First-principles data

- In<sub>2</sub>Ga<sub>3</sub>AsP<sub>4</sub> (Imm2): DFT-PBEsol (remark: without LO-TO splitting) highest zone-center phonon 356 cm⁻¹
- K2InH5 (P4/mmm): evGW@r2SCAN computed band gap 3.97 eV
- Mo<sub>2</sub>RuNi (Cmmm): r2SCAN+rVV10 (remark: doubtful: it includes the strain energy of another functional's geometry) formation energy 0.06 eV per atom
- KNa2TlBrCl3 (Pm), -3% biaxial strain in the (001) plane: SevenNet-0 (machine-learned potential) lowest optical phonon at the zone centre (negative if imaginary) 44.12 cm⁻¹